Relaxed structures from a DFT study of O3 adsorbed on Ir(211) precovered with 1.6 acac per nm²

They can include metastable forms and reference structures, such as a clean host or a free molecule. Learned potentials proposed many of the starting structures, and made any amorphous part.

A slab (C15H21Ir120O9), relaxed in rev-vdW-DF2 with the first 60 atoms held:
165
Lattice="13.643 0 0 -2.7286 13.3674 0 0 0 27.5" pbc="T T F"
Ir 6.822 0 6
Ir -0.273 1.337 6
Ir 6.276 2.674 6
Ir -0.819 4.01 6
Ir 5.73 5.347 6
Ir -1.364 6.684 6
Ir 5.184 8.02 6
Ir -1.91 9.357 6
Ir 4.639 10.694 6
Ir -2.456 12.031 6
Ir 2.183 0.446 6.788
Ir 8.732 1.782 6.788
Ir 1.637 3.119 6.788
Ir 8.186 4.456 6.788
Ir 1.091 5.792 6.788
Ir 7.64 7.129 6.788
Ir 0.546 8.466 6.788
Ir 7.094 9.803 6.788
Ir 0 11.139 6.788
Ir 6.549 12.476 6.788
Ir 11.187 0.891 7.575
Ir 4.093 2.228 7.575
Ir 10.642 3.565 7.575
Ir 3.547 4.901 7.575
Ir 10.096 6.238 7.575
Ir 3.002 7.575 7.575
Ir 9.55 8.912 7.575
Ir 2.456 10.248 7.575
Ir 9.004 11.585 7.575
Ir 1.91 12.922 7.575
Ir 0 0 8.363
Ir 6.549 1.337 8.363
Ir -0.546 2.674 8.363
Ir 6.003 4.01 8.363
Ir -1.091 5.347 8.363
Ir 5.457 6.684 8.363
Ir -1.637 8.02 8.363
Ir 4.912 9.357 8.363
Ir -2.183 10.694 8.363
Ir 4.366 12.031 8.363
Ir 9.004 0.446 9.151
Ir 1.91 1.782 9.151
Ir 8.459 3.119 9.151
Ir 1.364 4.456 9.151
Ir 7.913 5.792 9.151
Ir 0.819 7.129 9.151
Ir 7.367 8.466 9.151
Ir 0.273 9.803 9.151
Ir 6.822 11.139 9.151
Ir -0.273 12.476 9.151
Ir 4.366 0.891 9.938
Ir 10.914 2.228 9.938
Ir 3.82 3.565 9.938
Ir 10.369 4.901 9.938
Ir 3.274 6.238 9.938
Ir 9.823 7.575 9.938
Ir 2.729 8.912 9.938
Ir 9.277 10.248 9.938
Ir 2.183 11.585 9.938
Ir 8.732 12.922 9.938
Ir 6.801 -0.001 10.711
Ir 13.345 1.339 10.713
Ir 6.239 2.67 10.715
Ir 12.795 4.005 10.722
Ir 5.694 5.342 10.72
Ir 12.252 6.678 10.717
Ir 5.148 8.015 10.714
Ir 11.705 9.353 10.718
Ir 4.613 10.691 10.706
Ir 11.15 12.019 10.718
Ir 8.155 4.45 11.45
Ir 0.522 8.459 11.448
Ir -0.033 11.131 11.45
Ir 2.148 0.439 11.456
Ir 8.7 1.783 11.466
Ir 1.625 3.121 11.46
Ir 1.064 5.788 11.47
Ir 7.605 7.126 11.465
Ir 7.069 9.8 11.458
Ir 6.535 12.476 11.456
Ir 11.201 0.899 12.278
Ir 4.105 2.22 12.311
Ir 10.652 3.571 12.331
Ir 3.559 4.913 12.32
Ir 10.104 6.235 12.267
Ir 3.006 7.587 12.328
Ir 9.554 8.916 12.298
Ir 2.453 10.247 12.272
Ir 1.915 12.921 12.255
Ir 9.01 11.585 12.351
Ir 13.634 0.003 13.081
Ir 6.548 1.339 13.134
Ir -0.516 2.675 13.116
Ir 6.01 4.004 13.115
Ir -1.074 5.351 13.12
Ir 5.468 6.688 13.119
Ir -1.63 8.019 13.107
Ir 4.911 9.363 13.101
Ir 4.386 12.032 13.09
Ir -2.168 10.691 13.153
Ir 8.983 0.434 13.747
Ir 1.902 1.769 13.777
Ir 8.438 3.137 13.782
Ir 1.371 4.458 13.796
Ir 7.876 5.769 13.761
Ir 0.806 7.141 13.786
Ir 7.307 8.486 13.769
Ir 0.233 9.791 13.761
Ir 6.812 11.141 13.779
Ir -0.329 12.477 13.75
Ir 9.734 7.548 14.537
Ir 2.143 11.593 14.519
Ir 4.296 0.832 14.557
Ir 10.853 2.228 14.579
Ir 3.77 3.514 14.591
Ir 10.268 4.902 14.574
Ir 3.186 6.265 14.634
Ir 2.638 8.966 14.554
Ir 9.216 10.209 14.563
Ir 8.637 12.898 14.654
O 12.984 0.061 16.003
O 3.673 6.416 16.297
H -0.964 7.377 16.328
C 3.19 11.811 16.335
O 10.341 0.01 16.403
O 4.459 3.527 16.376
O 10.711 5.585 16.42
C 10.582 6.944 16.417
H 3.911 12.638 16.357
O 4.313 0.235 16.497
C 11.724 2.021 16.527
O 3.316 9.407 16.485
C 1.787 12.257 16.537
C 12.922 1.2 16.55
C 10.417 1.343 16.566
C 9.205 7.476 16.582
O 9.131 9.887 16.633
H 0.821 2.632 16.785
H 11.677 8.767 16.831
C 3.738 10.553 16.83
H 8.323 1.687 16.906
O 5.299 4.355 16.887
H 8.48 6.704 16.871
C 11.798 7.677 16.914
H 11.795 2.988 17.034
H -0.223 11.683 17.006
H 5.8 10.912 17.114
H 1.308 0.963 17.215
C 8.948 8.776 17.207
C 0.493 1.694 17.269
C 9.29 1.939 17.366
H 9.379 3.031 17.429
H 0.992 10.421 17.362
C 0.796 11.501 17.38
C 4.93 10.605 17.729
H 11.978 7.405 17.969
H 5.127 9.615 18.157
H 0.256 1.936 18.317
H 9.309 1.514 18.385
H 0.853 11.867 18.42
H 4.813 11.364 18.516
H 7.447 8.26 18.628
C 8.408 8.799 18.603
H 8.264 9.83 18.946
H 9.085 8.262 19.286

A slab (C15H21Ir120O9), relaxed in rev-vdW-DF2 with the first 60 atoms held:
165
Lattice="13.643 0 0 -2.7286 13.3674 0 0 0 27.5" pbc="T T F"
Ir 6.822 0 6
Ir -0.273 1.337 6
Ir 6.276 2.674 6
Ir -0.819 4.01 6
Ir 5.73 5.347 6
Ir -1.364 6.684 6
Ir 5.184 8.02 6
Ir -1.91 9.357 6
Ir 4.639 10.694 6
Ir -2.456 12.031 6
Ir 2.183 0.446 6.788
Ir 8.732 1.782 6.788
Ir 1.637 3.119 6.788
Ir 8.186 4.456 6.788
Ir 1.091 5.792 6.788
Ir 7.64 7.129 6.788
Ir 0.546 8.466 6.788
Ir 7.094 9.803 6.788
Ir 0 11.139 6.788
Ir 6.549 12.476 6.788
Ir 11.187 0.891 7.575
Ir 4.093 2.228 7.575
Ir 10.642 3.565 7.575
Ir 3.547 4.901 7.575
Ir 10.096 6.238 7.575
Ir 3.002 7.575 7.575
Ir 9.55 8.912 7.575
Ir 2.456 10.248 7.575
Ir 9.004 11.585 7.575
Ir 1.91 12.922 7.575
Ir 0 0 8.363
Ir 6.549 1.337 8.363
Ir -0.546 2.674 8.363
Ir 6.003 4.01 8.363
Ir -1.091 5.347 8.363
Ir 5.457 6.684 8.363
Ir -1.637 8.02 8.363
Ir 4.912 9.357 8.363
Ir -2.183 10.694 8.363
Ir 4.366 12.031 8.363
Ir 9.004 0.446 9.151
Ir 1.91 1.782 9.151
Ir 8.459 3.119 9.151
Ir 1.364 4.456 9.151
Ir 7.913 5.792 9.151
Ir 0.819 7.129 9.151
Ir 7.367 8.466 9.151
Ir 0.273 9.803 9.151
Ir 6.822 11.139 9.151
Ir -0.273 12.476 9.151
Ir 4.366 0.891 9.938
Ir 10.914 2.228 9.938
Ir 3.82 3.565 9.938
Ir 10.369 4.901 9.938
Ir 3.274 6.238 9.938
Ir 9.823 7.575 9.938
Ir 2.729 8.912 9.938
Ir 9.277 10.248 9.938
Ir 2.183 11.585 9.938
Ir 8.732 12.922 9.938
Ir 6.801 -0.001 10.711
Ir 13.345 1.339 10.713
Ir 6.239 2.67 10.715
Ir 12.795 4.005 10.722
Ir 5.694 5.342 10.72
Ir 12.252 6.678 10.717
Ir 5.148 8.015 10.714
Ir 11.705 9.353 10.718
Ir 4.613 10.691 10.706
Ir 11.15 12.02 10.718
Ir 8.155 4.45 11.45
Ir 0.522 8.459 11.448
Ir -0.033 11.131 11.45
Ir 2.148 0.439 11.456
Ir 8.7 1.783 11.466
Ir 1.625 3.121 11.46
Ir 1.064 5.788 11.47
Ir 7.605 7.126 11.465
Ir 7.069 9.8 11.458
Ir 6.535 12.476 11.456
Ir 11.201 0.899 12.278
Ir 4.105 2.22 12.311
Ir 10.652 3.571 12.331
Ir 3.559 4.913 12.321
Ir 10.104 6.235 12.268
Ir 3.006 7.587 12.328
Ir 9.554 8.916 12.298
Ir 2.453 10.247 12.272
Ir 1.915 12.922 12.255
Ir 9.01 11.585 12.351
Ir 13.634 0.004 13.082
Ir 6.548 1.339 13.135
Ir -0.516 2.675 13.116
Ir 6.011 4.004 13.115
Ir -1.074 5.351 13.12
Ir 5.468 6.689 13.119
Ir -1.63 8.019 13.107
Ir 4.911 9.363 13.1
Ir 4.386 12.032 13.09
Ir -2.168 10.691 13.153
Ir 8.983 0.434 13.747
Ir 1.902 1.769 13.777
Ir 8.438 3.137 13.782
Ir 1.371 4.458 13.797
Ir 7.876 5.769 13.761
Ir 0.806 7.141 13.786
Ir 7.307 8.486 13.769
Ir 0.233 9.791 13.761
Ir 6.812 11.14 13.779
Ir -0.329 12.477 13.75
Ir 9.735 7.548 14.537
Ir 2.143 11.593 14.518
Ir 4.295 0.832 14.557
Ir 10.854 2.228 14.579
Ir 3.771 3.514 14.591
Ir 10.269 4.902 14.574
Ir 3.186 6.265 14.634
Ir 2.637 8.966 14.554
Ir 9.216 10.209 14.563
Ir 8.636 12.898 14.654
O 12.979 0.056 16.007
O 3.674 6.417 16.297
H -0.96 7.374 16.325
C 3.19 11.812 16.335
O 10.336 0.012 16.401
O 4.465 3.529 16.373
O 10.714 5.585 16.419
C 10.585 6.944 16.416
H 3.911 12.64 16.356
O 4.312 0.235 16.497
C 11.724 2.02 16.527
O 3.316 9.408 16.484
C 1.786 12.257 16.536
C 12.918 1.195 16.555
C 10.415 1.345 16.564
C 9.21 7.477 16.583
O 9.137 9.888 16.634
H 0.878 2.561 16.709
H 11.683 8.766 16.828
C 3.74 10.554 16.827
H 8.322 1.693 16.904
O 5.308 4.356 16.881
H 8.484 6.706 16.874
C 11.803 7.677 16.912
H 11.796 2.986 17.034
H -0.223 11.679 17.003
H 5.806 10.897 17.093
C 8.956 8.778 17.209
H 1.274 0.918 17.292
C 0.493 1.687 17.268
C 9.289 1.943 17.365
H 9.38 3.035 17.428
H 0.994 10.419 17.361
C 0.796 11.499 17.378
C 4.939 10.605 17.718
H 11.983 7.405 17.967
H 5.13 9.619 18.156
H 0.249 2.033 18.283
H 9.306 1.518 18.384
H 0.851 11.865 18.418
H 4.835 11.376 18.496
H 7.441 8.291 18.623
C 8.419 8.802 18.606
H 8.303 9.833 18.959
H 9.079 8.237 19.283

A slab (C15H21Ir120O9), relaxed in rev-vdW-DF2 with the first 60 atoms held:
165
Lattice="13.643 0 0 -2.7286 13.3674 0 0 0 27.5" pbc="T T F"
Ir 6.822 0 6
Ir -0.273 1.337 6
Ir 6.276 2.674 6
Ir -0.819 4.01 6
Ir 5.73 5.347 6
Ir -1.364 6.684 6
Ir 5.184 8.02 6
Ir -1.91 9.357 6
Ir 4.639 10.694 6
Ir -2.456 12.031 6
Ir 2.183 0.446 6.788
Ir 8.732 1.782 6.788
Ir 1.637 3.119 6.788
Ir 8.186 4.456 6.788
Ir 1.091 5.792 6.788
Ir 7.64 7.129 6.788
Ir 0.546 8.466 6.788
Ir 7.094 9.803 6.788
Ir 0 11.139 6.788
Ir 6.549 12.476 6.788
Ir 11.187 0.891 7.575
Ir 4.093 2.228 7.575
Ir 10.642 3.565 7.575
Ir 3.547 4.901 7.575
Ir 10.096 6.238 7.575
Ir 3.002 7.575 7.575
Ir 9.55 8.912 7.575
Ir 2.456 10.248 7.575
Ir 9.004 11.585 7.575
Ir 1.91 12.922 7.575
Ir 0 0 8.363
Ir 6.549 1.337 8.363
Ir -0.546 2.674 8.363
Ir 6.003 4.01 8.363
Ir -1.091 5.347 8.363
Ir 5.457 6.684 8.363
Ir -1.637 8.02 8.363
Ir 4.912 9.357 8.363
Ir -2.183 10.694 8.363
Ir 4.366 12.031 8.363
Ir 9.004 0.446 9.151
Ir 1.91 1.782 9.151
Ir 8.459 3.119 9.151
Ir 1.364 4.456 9.151
Ir 7.913 5.792 9.151
Ir 0.819 7.129 9.151
Ir 7.367 8.466 9.151
Ir 0.273 9.803 9.151
Ir 6.822 11.139 9.151
Ir -0.273 12.476 9.151
Ir 4.366 0.891 9.938
Ir 10.914 2.228 9.938
Ir 3.82 3.565 9.938
Ir 10.369 4.901 9.938
Ir 3.274 6.238 9.938
Ir 9.823 7.575 9.938
Ir 2.729 8.912 9.938
Ir 9.277 10.248 9.938
Ir 2.183 11.585 9.938
Ir 8.732 12.922 9.938
Ir 13.335 1.325 10.718
Ir 6.254 2.673 10.707
Ir 12.799 4.01 10.713
Ir 5.692 5.339 10.718
Ir 12.251 6.676 10.719
Ir 5.145 8.02 10.723
Ir 11.707 9.35 10.715
Ir 4.607 10.686 10.716
Ir 11.159 12.026 10.715
Ir 4.068 13.364 10.709
Ir 2.153 0.435 11.446
Ir 8.718 1.78 11.455
Ir 1.607 3.113 11.456
Ir 8.156 4.456 11.467
Ir 1.082 5.791 11.457
Ir 7.599 7.123 11.456
Ir 0.523 8.459 11.467
Ir 7.062 9.8 11.46
Ir -0.023 11.127 11.45
Ir 6.525 12.474 11.457
Ir 11.196 0.888 12.35
Ir 4.103 2.224 12.257
Ir 10.657 3.573 12.28
Ir 3.562 4.894 12.327
Ir 10.108 6.243 12.328
Ir 3.01 7.576 12.336
Ir 9.552 8.906 12.264
Ir 2.455 10.268 12.32
Ir 9.008 11.588 12.299
Ir 1.909 12.909 12.283
Ir 6.575 1.344 13.094
Ir 13.093 2.672 13.08
Ir 6.01 4.011 13.133
Ir -1.056 5.34 13.12
Ir 5.458 6.681 13.108
Ir -1.625 8.014 13.115
Ir 4.916 9.364 13.141
Ir -2.177 10.685 13.111
Ir 4.362 12.036 13.106
Ir -2.715 13.362 13.148
Ir 1.861 1.769 13.745
Ir 8.441 3.11 13.749
Ir 8.999 0.448 13.777
Ir 1.377 4.449 13.777
Ir 7.899 5.809 13.783
Ir 0.809 7.118 13.788
Ir 7.328 8.447 13.763
Ir 0.241 9.795 13.781
Ir 6.759 11.156 13.768
Ir -0.324 12.452 13.752
Ir 4.306 0.885 14.497
Ir 9.19 10.222 14.537
Ir 3.76 3.474 14.581
Ir 10.31 4.903 14.578
Ir 3.208 6.193 14.63
Ir 9.724 7.577 14.573
Ir 2.653 8.934 14.614
Ir 2.128 11.619 14.558
Ir 8.673 12.881 14.562
Ir 10.831 2.206 14.652
O 12.462 2.756 15.993
O 3.734 6.236 16.288
H -1.491 10.044 16.318
O 9.823 2.677 16.405
O 10.174 8.261 16.416
C 10.051 9.62 16.416
H 4.858 13.044 16.39
C 5.122 0.847 16.459
C 3.812 1.476 16.545
H 5.988 1.515 16.531
O 3.793 2.847 16.501
C 12.393 3.895 16.539
C 11.184 4.701 16.523
O 2.727 9.035 16.526
C 9.888 4.007 16.575
C 8.677 10.156 16.587
O 1.801 11.839 16.614
O 8.608 12.567 16.629
C 2.715 12.777 16.567
H 1.686 1.231 16.753
H 4.328 11.371 16.795
H 11.155 11.439 16.823
H 7.792 4.319 16.924
H 0.21 5.404 16.885
H 7.954 9.385 16.886
C 11.273 10.349 16.905
H 11.247 5.668 17.031
C 4.131 12.439 16.956
H 0.811 3.73 17.128
C 2.615 0.86 17.214
C 8.423 11.459 17.209
H -0.082 13.132 17.151
C -0.046 4.4 17.266
C 8.756 4.59 17.378
H 8.832 5.684 17.436
O 2.372 8.152 17.39
H 11.457 10.077 17.96
H 4.257 12.675 18.029
H 2.617 1.162 18.276
H -0.269 4.514 18.34
H 8.787 4.17 18.398
H 6.851 11.066 18.586
C 7.868 11.493 18.599
H 7.82 12.524 18.969
H 8.466 10.865 19.276

A slab (C15H21Ir120O9), relaxed in rev-vdW-DF2 with the first 60 atoms held:
165
Lattice="13.643 0 0 -2.7286 13.3674 0 0 0 27.5" pbc="T T F"
Ir 6.822 0 6
Ir -0.273 1.337 6
Ir 6.276 2.674 6
Ir -0.819 4.01 6
Ir 5.73 5.347 6
Ir -1.364 6.684 6
Ir 5.184 8.02 6
Ir -1.91 9.357 6
Ir 4.639 10.694 6
Ir -2.456 12.031 6
Ir 2.183 0.446 6.788
Ir 8.732 1.782 6.788
Ir 1.637 3.119 6.788
Ir 8.186 4.456 6.788
Ir 1.091 5.792 6.788
Ir 7.64 7.129 6.788
Ir 0.546 8.466 6.788
Ir 7.094 9.803 6.788
Ir 0 11.139 6.788
Ir 6.549 12.476 6.788
Ir 11.187 0.891 7.575
Ir 4.093 2.228 7.575
Ir 10.642 3.565 7.575
Ir 3.547 4.901 7.575
Ir 10.096 6.238 7.575
Ir 3.002 7.575 7.575
Ir 9.55 8.912 7.575
Ir 2.456 10.248 7.575
Ir 9.004 11.585 7.575
Ir 1.91 12.922 7.575
Ir 0 0 8.363
Ir 6.549 1.337 8.363
Ir -0.546 2.674 8.363
Ir 6.003 4.01 8.363
Ir -1.091 5.347 8.363
Ir 5.457 6.684 8.363
Ir -1.637 8.02 8.363
Ir 4.912 9.357 8.363
Ir -2.183 10.694 8.363
Ir 4.366 12.031 8.363
Ir 9.004 0.446 9.151
Ir 1.91 1.782 9.151
Ir 8.459 3.119 9.151
Ir 1.364 4.456 9.151
Ir 7.913 5.792 9.151
Ir 0.819 7.129 9.151
Ir 7.367 8.466 9.151
Ir 0.273 9.803 9.151
Ir 6.822 11.139 9.151
Ir -0.273 12.476 9.151
Ir 4.366 0.891 9.938
Ir 10.914 2.228 9.938
Ir 3.82 3.565 9.938
Ir 10.369 4.901 9.938
Ir 3.274 6.238 9.938
Ir 9.823 7.575 9.938
Ir 2.729 8.912 9.938
Ir 9.277 10.248 9.938
Ir 2.183 11.585 9.938
Ir 8.732 12.922 9.938
Ir 13.334 1.324 10.716
Ir 6.255 2.674 10.71
Ir 12.8 4.01 10.712
Ir 5.694 5.342 10.719
Ir 12.251 6.677 10.719
Ir 5.147 8.013 10.723
Ir 11.707 9.351 10.715
Ir 4.603 10.688 10.716
Ir 11.16 12.024 10.715
Ir 4.067 13.364 10.708
Ir 2.153 0.434 11.444
Ir 8.718 1.782 11.455
Ir 1.605 3.113 11.456
Ir 8.155 4.455 11.467
Ir 1.079 5.794 11.461
Ir 7.609 7.123 11.453
Ir 0.525 8.462 11.465
Ir 7.056 9.798 11.463
Ir -0.021 11.127 11.451
Ir 6.525 12.475 11.457
Ir 4.101 2.23 12.256
Ir 10.654 3.572 12.277
Ir 3.559 4.891 12.308
Ir 10.107 6.245 12.329
Ir 3.011 7.582 12.335
Ir 9.557 8.906 12.267
Ir 2.458 10.264 12.342
Ir 9.008 11.587 12.298
Ir 1.909 12.915 12.282
Ir 11.195 0.889 12.35
Ir 6.575 1.346 13.095
Ir 13.092 2.674 13.079
Ir 6.003 4.016 13.135
Ir -1.063 5.338 13.111
Ir 5.455 6.68 13.126
Ir -1.62 8.014 13.123
Ir 4.924 9.364 13.119
Ir -2.176 10.687 13.109
Ir 4.364 12.043 13.105
Ir -2.717 13.362 13.146
Ir 1.859 1.769 13.743
Ir 8.441 3.111 13.749
Ir 8.998 0.449 13.779
Ir 1.363 4.441 13.775
Ir 7.893 5.81 13.783
Ir 0.811 7.133 13.79
Ir 7.33 8.444 13.762
Ir 0.257 9.794 13.786
Ir 6.764 11.161 13.768
Ir -0.326 12.458 13.753
Ir 4.306 0.9 14.495
Ir 9.19 10.221 14.537
Ir 3.753 3.495 14.565
Ir 10.31 4.904 14.578
Ir 3.214 6.177 14.619
Ir 9.723 7.576 14.574
Ir 2.65 8.922 14.63
Ir 2.12 11.647 14.571
Ir 8.675 12.882 14.562
Ir 10.831 2.209 14.651
O 12.463 2.755 15.99
O 3.208 9.073 16.273
H -1.492 10.027 16.323
O 9.824 2.68 16.404
O 10.165 8.257 16.42
C 10.048 9.617 16.418
H 4.828 13.01 16.444
C 5.11 0.868 16.459
C 3.811 1.521 16.544
H 5.989 1.52 16.53
O 3.808 2.89 16.5
C 12.396 3.894 16.537
C 11.189 4.702 16.521
O 3.305 6.084 16.528
C 9.891 4.01 16.576
C 8.676 10.159 16.587
O 1.74 11.87 16.611
O 8.616 12.57 16.629
C 2.677 12.789 16.574
H 1.681 1.299 16.737
H 4.249 11.347 16.844
H 11.163 11.429 16.823
H 7.797 4.323 16.932
H 0.217 5.402 16.891
H 7.949 9.393 16.886
C 11.273 10.339 16.908
H 11.254 5.67 17.029
C 4.076 12.421 16.995
H 0.815 3.726 17.124
H -0.109 13.191 17.147
C 2.602 0.919 17.206
C 8.43 11.463 17.21
C -0.042 4.396 17.264
C 8.764 4.593 17.384
H 8.841 5.687 17.443
O 2.566 6.714 17.375
H 11.453 10.069 17.963
H 4.183 12.658 18.07
H 2.6 1.226 18.267
H -0.263 4.507 18.338
H 8.797 4.171 18.403
H 6.832 11.153 18.571
C 7.88 11.5 18.6
H 7.904 12.522 18.997
H 8.424 10.81 19.262

A slab (C15H21Ir120O9), relaxed in rev-vdW-DF2 with the first 60 atoms held:
165
Lattice="13.643 0 0 -2.7286 13.3674 0 0 0 30" pbc="T T F"
Ir 6.822 0 6
Ir -0.273 1.337 6
Ir 6.276 2.674 6
Ir -0.819 4.01 6
Ir 5.73 5.347 6
Ir -1.364 6.684 6
Ir 5.184 8.02 6
Ir -1.91 9.357 6
Ir 4.639 10.694 6
Ir -2.456 12.031 6
Ir 2.183 0.446 6.788
Ir 8.732 1.782 6.788
Ir 1.637 3.119 6.788
Ir 8.186 4.456 6.788
Ir 1.091 5.792 6.788
Ir 7.64 7.129 6.788
Ir 0.546 8.466 6.788
Ir 7.094 9.803 6.788
Ir 0 11.139 6.788
Ir 6.549 12.476 6.788
Ir 11.187 0.891 7.575
Ir 4.093 2.228 7.575
Ir 10.642 3.565 7.575
Ir 3.547 4.901 7.575
Ir 10.096 6.238 7.575
Ir 3.002 7.575 7.575
Ir 9.55 8.912 7.575
Ir 2.456 10.248 7.575
Ir 9.004 11.585 7.575
Ir 1.91 12.922 7.575
Ir 0 0 8.363
Ir 6.549 1.337 8.363
Ir -0.546 2.674 8.363
Ir 6.003 4.01 8.363
Ir -1.091 5.347 8.363
Ir 5.457 6.684 8.363
Ir -1.637 8.02 8.363
Ir 4.912 9.357 8.363
Ir -2.183 10.694 8.363
Ir 4.366 12.031 8.363
Ir 9.004 0.446 9.151
Ir 1.91 1.782 9.151
Ir 8.459 3.119 9.151
Ir 1.364 4.456 9.151
Ir 7.913 5.792 9.151
Ir 0.819 7.129 9.151
Ir 7.367 8.466 9.151
Ir 0.273 9.803 9.151
Ir 6.822 11.139 9.151
Ir -0.273 12.476 9.151
Ir 4.366 0.891 9.938
Ir 10.914 2.228 9.938
Ir 3.82 3.565 9.938
Ir 10.369 4.901 9.938
Ir 3.274 6.238 9.938
Ir 9.823 7.575 9.938
Ir 2.729 8.912 9.938
Ir 9.277 10.248 9.938
Ir 2.183 11.585 9.938
Ir 8.732 12.922 9.938
Ir 6.795 0 10.715
Ir 13.342 1.332 10.713
Ir 6.246 2.671 10.722
Ir 12.802 4.01 10.71
Ir 5.706 5.344 10.713
Ir 12.244 6.675 10.718
Ir 5.157 8.011 10.722
Ir 11.701 9.356 10.722
Ir 4.617 10.689 10.71
Ir 11.157 12.022 10.721
Ir 8.705 1.775 11.447
Ir 6.528 12.467 11.448
Ir 2.148 0.438 11.459
Ir 1.614 3.113 11.455
Ir 8.162 4.453 11.451
Ir 1.054 5.791 11.467
Ir 7.609 7.135 11.484
Ir 0.504 8.46 11.459
Ir 7.07 9.792 11.487
Ir -0.026 11.137 11.453
Ir 11.187 0.881 12.296
Ir 4.111 2.193 12.303
Ir 10.651 3.562 12.267
Ir 3.556 4.899 12.261
Ir 10.108 6.228 12.321
Ir 3.006 7.61 12.299
Ir 9.545 8.91 12.292
Ir 2.457 10.253 12.262
Ir 9.009 11.593 12.344
Ir 1.915 12.923 12.298
Ir 13.64 0.004 13.111
Ir 6.562 1.338 13.145
Ir -0.523 2.683 13.098
Ir 6.004 4.018 13.147
Ir 12.548 5.348 13.129
Ir 5.456 6.67 13.121
Ir -1.634 8.013 13.119
Ir 4.912 9.363 13.108
Ir -2.163 10.697 13.139
Ir 4.363 12.036 13.112
Ir 8.411 3.112 13.749
Ir 8.961 0.427 13.762
Ir 1.895 1.79 13.78
Ir 1.343 4.453 13.78
Ir 7.918 5.774 13.775
Ir 0.833 7.143 13.794
Ir 7.336 8.457 13.838
Ir 0.236 9.783 13.765
Ir 6.768 11.175 13.771
Ir -0.33 12.49 13.77
Ir 10.867 2.239 14.518
Ir 3.718 3.574 14.504
Ir 3.189 6.189 14.507
Ir 2.095 11.565 14.535
Ir 4.295 0.883 14.562
Ir 10.284 4.855 14.593
Ir 9.791 7.557 14.551
Ir 2.658 8.901 14.59
Ir 9.198 10.234 14.589
Ir 8.683 12.937 14.575
O 6.805 8.428 15.913
H 5.076 11.48 16.308
H 0.531 1.426 16.385
O 3.146 9.652 16.392
C 2.985 11.007 16.403
C 11.67 2.301 16.493
O 10.28 4.241 16.506
O 9.931 7.998 16.487
C 9.841 9.346 16.543
H -2.518 13.042 16.526
O 4.236 0.557 16.63
C 12.078 0.9 16.587
C 10.333 2.872 16.553
H 12.495 3.018 16.552
H -1.705 9.78 16.569
C 8.519 9.989 16.589
C 1.605 11.514 16.592
O 8.525 13.251 16.66
H 8.218 2.573 16.772
C 7.312 9.166 16.788
H 4.045 12.855 16.789
C -0.104 0.668 16.868
H 0.904 10.732 16.91
C 4.187 11.77 16.89
H 9.218 1.128 17.157
C 9.158 2.222 17.225
C 11.041 10.008 17.165
H 8.508 10.927 17.158
H 10.91 11.094 17.229
C 1.349 12.818 17.224
H 0.046 0.742 17.962
H 4.358 11.525 17.954
H 5.659 8.746 18.088
C 6.667 9.173 18.137
H 11.19 9.599 18.18
H 9.156 2.519 18.288
H 6.641 10.191 18.55
C 0.866 12.844 18.633
H -0.057 12.245 18.72
H 7.289 8.566 18.819
H 3.402 0.503 18.964
H 1.59 12.362 19.312
O 2.842 11.561 21.333
O 0.768 11.775 22.078
O 2.019 11.582 22.344
